Q: What does DFT-r2SCAN give for interstitial carbon at the Σ3 symmetric tilt grain boundary with (111) boundary plane and [1-10] tilt axis in fluorite NiSi$_{2}$ (energetically preferred interstitial position, 0.88 nm² of boundary area per solute atom) (remark: not checked against measurements)?
A: The segregation energy relative to an interstitial site in bulk NiSi$_{2}$ (negative = favourable) is -1.35 eV.